SCC-DFTB (tight binding) run on monoclinic Ag [C2/m, No. 12], (100) surface plane, slab thickness = 5.9 Å finished: surface formation energy = 1.20 J/m^2 [measured: Ag (Fm-3m): mean surface energy 1.13 J/m² (solid-vapor interface)]
PBEsol run on rhombohedral PdRh [R-3m, No. 166], (10-11) surface plane, slab thickness = 4.7 Å finished: surface formation energy = 2.19 J/m^2
RPBE run on orthorhombic B2C4Li [Amm2, No. 38], (010) surface plane, slab thickness = 11.8 Å (remark: doubtful: it includes the strain energy of another functional's geometry) finished: surface formation energy = 3.38 J/m^2
PBE run on B2 CoFe [Pm-3m, No. 221], (110) surface plane, slab thickness = 16.1 Å finished: surface formation energy = 2.27 J/m^2
PET-OMAD-S (machine-learned potential) run on tetragonal ordered Sc0.5Al0.5N [P4/mmm, No. 123], (110) surface plane, slab thickness = 15.0 Å finished: surface formation energy = 1.14 J/m^2
PBEsol run on trigonal S2SeZn3 [P3m1, No. 156], (11-20) surface plane, slab thickness = 7.7 Å finished: surface formation energy = 0.46 J/m^2
r2SCAN run on zinc blende FeN [F-43m, No. 216], (110) surface plane, slab thickness = 10.3 Å (remark: doubtful) finished: surface formation energy = 1.83 J/m^2
RPBE+D3 run on wurtzite GaP [P63mc], (11-20) surface, 11.5 Å film (remark: doubtful: it includes the strain energy of another functional's geometry) finished: surface formation energy = 0.85 J/m^2 [measured: GaP (zinc-blende, F-43m): surface energy 1.9 J/m² ((110) face)]